Calculations on Ni2AgCu3 (space group Pm) (-1.2% biaxial strain in the (001) plane) with PET-OMat-S (machine-learned potential) yield a strain energy E_s of 3.366 meV per atom and an average in-plane normal stress (+ tensile, − compressive) of -3.750 GPa.

With PET-OMat-S (machine-learned potential), we obtain for Fe2O3 (space group R-3c) (-1% biaxial strain in the (0001) plane) a strain energy E_s of 2.359 meV per atom and an average in-plane normal stress (+ tensile, − compressive) of -3.501 GPa.

With PBEsol, we obtain for Zn2SeTe (space group P3m1) (+4.5% [1-100]/[0001] shear strain) a strain energy E_s of 3.272 meV per atom and a shear stress component of 0.920 GPa.

Calculations on Ga2TeSe (space group R3m) (+2.25% uniaxial strain along [1-100]) with PBE+D3(BJ) yield a strain energy E_s of 2.936 meV per atom and an axial stress under uniaxial loading (tensile positive) of 1.527 GPa.